| compound | symmetry | system | theory | remark | result |
|---|---|---|---|---|---|
| Ti5Si3 | P6_3/mcm | diffusion of interstitial rhodium | DFT-r2SCAN | a structure wasn't relaxed in its final electronic state | m_Rh, lowest-energy state 0 Bohr magnetons; relaxation volume in the lowest-energy state 16.2 Å3; closest Rh-Ti contact in the lowest-energy structure 2.24 angstrom; closest Rh-Si contact in the lowest-energy structure 2.90 angstrom |
| Hf | P6_3/mmc | rhodium interstitial (Rh_i) | DFT-r2SCAN | - | atomic magnetic moment of rhodium 0 Bohr magnetons; V_rel 21.6 Å3; closest Rh-Hf contact 2.45 angstrom |